{"compound": "(001)-oriented polar orthorhombic Hf0.5Zr0.5O2 (space group Pca2_1) between short-circuited titanium-terminated TiN(111) electrodes", "system": "ordered-alloy film of 8 cation layers, rocksalt TiN strained to the film lattice, monodomain with sharp interfaces, P relative to cubic fluorite, 1/2 F added per outermost cation at the top interface, P directed toward the top electrode", "method": "r2SCAN+rVV10", "remark": "not checked against measurements; sensitive to spin", "out-of-plane E-field in the film (negative if depolarizing) [MV/cm]": -1.1}
{"compound": "tin at the Σ5 [001](210) symmetrical tilt grain boundary in fcc iridium", "system": "solute in place of Ir, solute density per area 1.21 nm⁻²", "method": "LAK + Landauer transport", "remark": "the same calculation in r2SCAN missed its lab check on pure metals' clean boundaries; may not be converged", "solute-induced increase in specific grain boundary resistance [fΩ m²]": 0.079, "AR [fΩ m²]": 0.564, "mean reflection coefficient for electrons [%]": 53.2, "specific Landauer conductance (per unit area) [×10¹⁵ S/m²]": 0.9444}
{"compound": "gas-phase dissociation RhMeCl⁺ → RhCl + CH3⁺", "method": "ωB97M-V//ωB97X-D3(BJ)", "remark": "not checked against measurements", "energy change on dissociation at 0 K [eV]": 3.01}
{"compound": "CuAu-ordered AlGaAs2", "system": "W substituting for Al, ordered alloy, chemical potentials referenced to the elemental phases", "method": "r2SCAN with HSE06 band edges", "remark": "not checked against measurements", "E_form (E_F at midgap) [eV]": 3.77, "preferred defect charge q with the electron chemical potential at mid-gap [e]": 1}
{"compound": "product complex of the gas-phase silylation Mo((CH3)3CN)2(N(CH3)2)2 + Si2H6 → Mo((CH3)3CN)2(N(CH3)2)(SiH3) + SiH3N(CH3)2", "system": "2S+1 = 1", "method": "PBE0-D3(BJ)//ωB97X-D3(BJ)", "remark": "not checked against measurements", "enthalpy relative to the separated reactants at 298 K [kJ mol⁻¹]": -48.9}
{"compound": "an adlayer of Me-amd on Si-terminated MnP-type RhSi(011) (axes b < a < c)", "system": "1.58 nm² cell, Me-amd: N,N'-dimethylacetamidinate", "method": "rev-vdW-DF2", "work function of the adsorbate-covered surface at 0.6 per nm² [eV]": 3.75, "Δq_Bader per adsorbate (mean, negative for electron gain) at 0.6 nm⁻² [e]": -0.84, "work function of the adsorbate-covered surface at 1.3 per nm² [eV]": 3.03, "Δq_Bader per adsorbate (mean, negative for electron gain) at 1.3 nm⁻² [e]": -0.88, "work function of the adsorbate-covered surface at 1.9 per nm² [eV]": 2.70, "Δq_Bader per adsorbate (mean, negative for electron gain) at 1.9 nm⁻² [e]": -0.83}
{"compound": "single O_ad on clean Al2O3(0001) (α phase)", "method": "transition-state theory on HSE06//r2SCAN+rVV10 with r2SCAN+rVV10's prefactor", "remark": "the same calculation in r2SCAN+rVV10 missed its lab check on barriers", "jump rate per path along the easiest diffusion direction at 25 °C [s⁻¹]": 4.7e-12, "jump rate per path along the easiest diffusion direction at 100 °C [s⁻¹]": 3.7e-07, "jump rate per path along the easiest diffusion direction at 250 °C [s⁻¹]": 0.15, "jump rate per path along the easiest diffusion direction at 400 °C [s⁻¹]": 190}
{"compound": "α-cristobalite SiO2(101) with 4.9 Si-CH3 per nm²", "system": "band of the rock of CH3 bonded to Si (mixed with the motion of the slab's own bonds; 16 modes per cell), simulation cell of 1.6 nm²", "method": "PBEsol", "remark": "not checked against measurements; less sure, as it couples to atoms that were held", "integrated IR absorption intensity per cell, polarised along the surface normal [km/mol]": 220}
{"compound": "gas-phase reaction Hf(CH3)2Cp2 + Si(NH2)4 → Hf(NHSi(NH2)3)(CH3)Cp2 + CH4", "system": "second reactant: a molecular model of an amino group; surface modeled: silicon nitride", "method": "transition-state theory with Eckart tunneling on ωB97M-V//ωB97X-D3(BJ)", "remark": "not checked against measurements", "common logarithm of the limiting high-pressure reaction probability per collision at 100 °C": -15.8, "common logarithm of the limiting high-pressure reaction probability per collision at 200 °C": -14.1, "common logarithm of the limiting high-pressure reaction probability per collision at 300 °C": -13.0, "common logarithm of the limiting high-pressure reaction probability per collision at 400 °C": -12.2}
{"compound": "BHF adsorbed on Mo(110)", "method": "RPBE//rev-vdW-DF2", "remark": "the same calculation in rev-vdW-DF2 missed its lab check", "formation energy relative to BH3(g), HF(g) and H2(g) [eV]": -2.59}
{"compound": "gas-phase electron-impact dissociative ionization e + ZnFBr → ZnBr⁺ + F + 2e", "method": "ωB97M-V//ωB97X-D3(BJ)", "remark": "not checked against measurements", "thermochemical threshold at 0 K [eV]": 13.77}
{"compound": "half-Heusler LiInSn", "space_group": "F-43m", "system": "r2SCAN structure", "method": "r2SCAN", "remark": "its Fermi surface is small, so slight doping could change this greatly", "average carrier speed at the Fermi level [×10⁵ m/s]": 5.87}
{"compound": "cubic Mo3Si", "space_group": "No. 223", "system": "off-center F on the Si site", "method": "LAK + defect scattering theory", "remark": "not checked against measurements", "residual resistivity per atomic percent in the dilute limit [μΩ cm per at.%]": 14.6}
{"compound": "ZrO2:Lu,Ta (6.25 and 6.25 cat%, respectively) in the monoclinic P21/c phase", "system": "unstressed, disorder represented by a single Zr28Lu2Ta2O64 quasirandom cell", "method": "r2SCAN", "remark": "not checked against measurements", "ε_∞ (mean)": 4.85}
{"compound": "the gas-phase dissociative electron attachment e⁻ + SeCl(OiPr) → Se(OiPr) + Cl⁻", "method": "B2GP-PLYP-D3(BJ)//ωB97X-D3(BJ)", "remark": "not checked against measurements", "thermochemical threshold at 0 K [eV]": -0.96}
{"compound": "anatase TiO2", "space_group": "No. 141", "system": "Ca substituting for Ti", "method": "DD-RSH-CAM", "transition level ε(+1/+2) measured from the VBM [eV]": 1.42, "transition level ε(+1/+2) measured down from the CBM [eV]": 3.24, "transition level ε(-1/+1) measured from the VBM [eV]": 1.57, "transition level ε(-1/+1) measured down from the CBM [eV]": 3.09, "transition level ε(-2/-1) measured from the VBM [eV]": 1.96, "transition level ε(-2/-1) measured down from the CBM [eV]": 2.70}
{"compound": "adsorbate-free Ru(0001)", "system": "Cl atom (bonded to Si, and to Ru of the surface; one of 2 alike) of intact adsorbed Si(nPr)Cl3, adsorbed at an areal density of 0.99/nm²", "method": "RPBE ΔSCF on r2SCAN+rVV10 geometries", "remark": "its lab check passed, but had no case like this; at best metastable, as a reacted form is lower", "Cl 2p3/2 core-level binding energy relative to E_F (calibrated against one experimental peak) [eV]": 200.31}
{"compound": "Si(001)-(2×1) with all other surface sites capped by H", "system": "reaction AsH2* + H* → AsH* + H2(g) (elimination from an adsorbed fragment; the group's H leaves with the other site's H, and its As atom bonds to that site) at the two atoms of one dimer (Si-AsH2 and Si-H), surface supercell of 2.36 nm²", "method": "r2SCAN+rVV10", "remark": "a structure isn't fully relaxed", "TS distance between the two H atoms that become bonded [angstrom]": 0.75, "transition-state interatomic distance of the As–Si bond made in the reaction [angstrom]": 4.09, "TS bond length of the As–H bond that is cleaved [angstrom]": 3.26, "TS bond length of the Si–H bond that is cleaved [angstrom]": 2.59, "lower bound on the size of the imaginary frequency along the reaction coordinate at the TS [1/cm]": 184}
{"compound": "free-standing (001) slab of tetragonal (P42/nmc) Hf0.5Zr0.5O2 with 6 cation layers", "system": "indexing cell: 3.6 × 3.6 × 5.2 Å, cation order: alternating Hf/Zr planes, NH3 coverage: 1 per 26 Å² cell on each face", "method": "HSE06 on r2SCAN+rVV10 geometries", "remark": "not checked against measurements; the film left that phase as it relaxed, and what it became depends on the search", "surface excess energy per unit area relative to the parent crystal and gaseous NH3 at 0 K, averaged over both sides [J m⁻²]": 0.400, "E_rel w.r.t. monoclinic P21/c bulk and NH3(g) at 0 K [meV per cation]": 231.1, "E_ads per NH3 on the clean slab (negative if exothermic) [eV]": -1.437}
{"compound": "gaseous TiCp(NH2)⁺", "system": "doublet, cation of: amido(cyclopentadienyl)titanium", "method": "ωB97X-D3(BJ)", "Ti partial atomic charge (Hirshfeld) [e]": 0.76, "total Hirshfeld charge of the cyclopentadienyl group [e]": 0.29, "net charge on the amido ligand from Hirshfeld population analysis [e]": -0.05, "Hirshfeld spin population ρ_spin(Ti)": 0.97, "Hirshfeld spin population on the Cp ligand": 0.04, "Hirshfeld spin population of the amido group": -0.02}
{"compound": "gas-phase dissociative ionization e⁻ + SiEt(NMe2)3 → Si(NMe2)3⁺ + C2H5 + 2 e⁻", "method": "B2GP-PLYP-D3(BJ)//ωB97X-D3(BJ)", "remark": "not checked against measurements", "thermochemical threshold at 0 K [eV]": 8.47}
{"compound": "amorphous In-Ga-Zn-O (In:Ga:Zn = 2:1:3)", "system": "Zn atom (neighbours O at 1.90, 2.01, 2.01 and 2.07 Å; nearest metal Zn at 2.96 Å; 4.96 Å from the defect) at an O vacancy (charge +1; the missing O was bonded to 2 In and 2 Zn; nearest metals Zn at 2.0 Å, In at 2.1 Å, In at 2.4 Å, Zn at 2.8 Å and In at 3.4 Å)", "method": "HSE06 on r2SCAN geometries", "remark": "not checked against measurements; a learned potential made the glass; it may ionize in a larger cell; the isotropic part lacks core polarization; this form is never the stable one in HSE06", "⁶⁷Zn isotropic hyperfine parameter A_iso [MHz]": 23.0, "smallest-magnitude principal component of the zinc-67 hyperfine interaction [MHz]": 22.3, "⁶⁷Zn hyperfine principal value (intermediate in magnitude) [MHz]": 22.4, "⁶⁷Zn hyperfine principal value (largest in magnitude) [MHz]": 24.3}
{"compound": "a stack of amorphous Al2O3 on SnO(001)", "system": "interface 2", "method": "r2SCAN+rVV10", "remark": "one small model of the interface; the same calculation in HSE06 missed its lab check", "valence-band offset between SnO and amorphous Al2O3, positive when the SnO VBM is higher [eV]": 2.68, "conduction band step going from SnO up to amorphous Al2O3 [eV]": 1.62}
{"compound": "monoclinic Ga2O3", "system": "Al substituting for Ga complexed with the O self-interstitial, charge -1, spin 1/2, on the Ga site with 6 O at a mean 2.00 Å, about C1 symmetry, nucleus: Al with 6 O at 1.81 to 2.02 Å, part of the defect, 3.47 Å from the atom with the most spin", "method": "HSE06", "remark": "this charge is never the stable one; the isotropic part lacks core polarization", "isotropic component of the aluminum-27 hyperfine interaction [MHz]": -2.68, "²⁷Al anisotropic hyperfine constant b (A∥ = a + 2b) [MHz]": 0.96}